An N atom (in C8H25N4Ti; bonded to 2 C and Ti; one of 3 alike) of reacted Ti(NMe2)4 (turned into C8H25N4Ti (with H from the slab, on O)) on β-Si3N4(0001) slab terminated by 6.0 OH and 6.0 NH per square nanometer of surface (coverage = 0.67/nm2) was studied in r2SCAN ΔSCF on r2SCAN+rVV10 geometries (remark: its lab check passed, but had no case like this; the surface is metastable, as it has a lower form; other products may be lower), where its N 1s BE (vs. E_vac of the adsorbate-free surface, one-point calibration to experiment) equals 402.91 eV, its N 1s core-level shift with respect to the substrate line equals 0.08 eV, its initial-state component of the N 1s binding energy shift with respect to the substrate line equals 0.01 eV and its final-state (screening) contribution to the N 1s binding energy shift from the substrate line equals 0.07 eV. Within binary-encounter-Bethe (BEB) theory on G0W0 levels//ωB97X-D3(BJ), gaseous SiH2(OiPr) (name: dihydrido(isopropoxo)silicon) (remark: not checked against measurements) is found to have a total cross section for ionization by electron impact at 10 eV of 0.253 Å², a total cross section for ionization by electron impact at 12 eV of 0.594 Å², a total cross section for ionization by electron impact at 15 eV of 1.94 Å², a total cross section for ionization by electron impact at 20 eV of 5.17 Å², a total cross section for ionization by electron impact at 30 eV of 9.92 Å² and a total cross section for ionization by electron impact at 50 eV of 13.7 Å².